Simulation summary

crystal  space group  theory  remark  ΔE_RPA for loss of S(s) [eV per S atom]
KBiP2S6  P21  the RPA on a reaction (on r2SCAN's orbitals, with some energies from r2SCAN+rVV10)  with the correction of another form of a product  0.56
orthorhombic Al1 La3 S6  Cmc2₁, No. 36  the RPA on a reaction (on r2SCAN's orbitals)  -  2.32
trigonal In1 S3 Si1  P3̄1m, No. 162  the RPA on a reaction (on r2SCAN's orbitals)  -  1.13